rutile (TiO<sub>2</sub>), substitutional W on the Ti site, charge +1, spin 1/2, about D2h symmetry, nucleus: Ti with 6 O at 1.93 to 1.99 Å, 2.98 Å from the atom with the most spin, mean of 2 alike by PBEsol on HSE06 geometries (remark: not checked against measurements) → quadrupole coupling constant eQV_zz/h for titanium-47 -10.3 MHz